First-principles data

rhombohedral HfSi2N4 in No. 160
functional: HSE06
calculated direct band gap: 3.515 eV